Calculated properties

## thermal atomic layer deposition of NiSi from Ni(PF3)4 followed by SiH2I2 on the mixed Ni/Si-terminated NiSi(111) surface, doses: 10 Pa for 2 s then 100 Pa for 10 s, with 5 s purges
a mean-field microkinetic model on r²SCAN+rVV10//rev-vdW-DF2 (worse than guessing on published processes) results
remark: this model missed its lab check; no growth of NiSi; that may be false, as this functional puts deposition too far uphill
net number of Ni atoms deposited per unit area per cycle at 200 °C: 0.00 atoms/nm²
net number of Si atoms deposited per unit area per cycle at 200 °C: 0.00 atoms/nm²
net number of Ni atoms deposited per unit area per cycle at 300 °C: 0.00 atoms/nm²
net number of Si atoms deposited per unit area per cycle at 300 °C: 0.00 atoms/nm²
net number of Ni atoms deposited per unit area per cycle at 400 °C: 0.00 atoms/nm²
net number of Si atoms deposited per unit area per cycle at 400 °C: 0.00 atoms/nm²